When the reaction [C4H9O3P]H* + RuO4 → [C4H9O3P]ORuO2(OH)* at a full inhibitor layer of butylphosphonic acid (bound by BuPO3H2 → PC4H10O3* + ½ H2; 5.6 per nm²) on clean TiN(100) (1.78 nm² surface unit cell, gas-phase pressure of 10 Pa) is calculated with transition-state theory on rev-vdW-DF2//r2SCAN+rVV10 (remark: not checked against measurements; an unconfirmed saddle; its electronic state is in doubt; with estimated vibrations), the log10 of the reverse rate constant in s⁻¹ (250 °C) is -5.5 and the log10 of the reaction probability per collision (250 °C) is -12.0.